AlN (10-10) contacted by Zr | r2SCAN meta-GGA | specific interfacial energy: 0.66 J m⁻²
I-42d CuInTe2(103) on I-42d AgInSe2(103) | r2SCAN+rVV10 | W_sep: 1.30 J m⁻² | minimum film–substrate interatomic distance: 2.40 Å | interfacial dipole: -0.64 eV
Ti host with Pd solute | r2SCAN meta-GGA | sensitivity of stacking-fault energy to solute concentration: -12.645 mJ/m² per at.% | stacking fault energy (SFE) of the pure host: 349.498 mJ/m² | ΔV per solute atom: -4.194 Å^3
oxygen in an interstitial site at the sevenfold interface of a CoSi2(001) film on Si(001), 1.69×10¹⁴ cm⁻² | r2SCAN meta-GGA (remark: another sort of site lies lower; the contact is strongly strained; a lone dopant may differ; an idealized interface; this method failed its lab check) | relative energy of an interstitial in bulk silicon (main interface site as zero): 0.37 eV | ΔE (interface interstitial minus main interface site): 0.00 eV | total energy with the impurity replacing Co in the first atomic layer of CoSi2 minus that with it at the main interface site: -0.11 eV | energy change on moving the impurity from the main interface site to the Co site in the bulk of CoSi2: 1.67 eV | interstitial site energy in the bulk-like region of CoSi2, referenced to the main interfacial site: 1.66 eV
TiSi2 (001) (Fddd) on ZnSiAs2 (110) | r2SCAN+rVV10 (remark: this method failed a lab check: work of separation) | W_sep: 1.42 J m⁻²
ZnO (10-10) contacted by RhSn | r2SCAN with HSE06 band edges (remark: this method failed its lab check) | barrier height ΦBn: 0.17 eV | barrier height ΦBp: 2.33 eV
BAs (001) contacted by RhO2 | r2SCAN meta-GGA | specific interfacial energy: -4.05 J m⁻²
Cmcm ScGe2(010) on Pnma CaH2(011) | r2SCAN+rVV10 | shortest distance across the interface: 1.96 Å | interfacial dipole: 0.79 eV
N-terminated diamond (001) contacted by MoSi2 | r2SCAN meta-GGA | specific interfacial energy: 4.32 J m⁻²
In (001) contact to ML BiOBr | r2SCAN+rVV10 | unrelaxed separation energy per unit area: 0.266 J m⁻² | interlayer spacing at the contact: 3.40 Å | contact work function: 4.077 eV | vacuum-level shift ΔE_vac upon sheet adsorption: 0.392 eV
Cl as an interstitial at the interface of C54-TiSi2(311) on Si(111), 1.3×10¹⁴ per cm² | r2SCAN meta-GGA (remark: another sort of site lies lower; the contact is strongly strained; an idealized interface; this method failed its lab check) | impurity energy at the interface relative to the Si interior: -1.76 eV | dopant segregation energy, C54 TiSi2 bulk to interface: -3.16 eV | difference in impurity formation energy, bulk C54-TiSi2 minus bulk Si: 1.41 eV
CuPd (110)/SnO2 (100) (rutile type) interface | r2SCAN+rVV10 (remark: this method failed a lab check: a work of adhesion's change between two substrates) | W_sep: 1.37 J m⁻² | adhesion work (no more than twice the surface energy of the metal): 1.37 J m⁻² | contact angle θ: 107 deg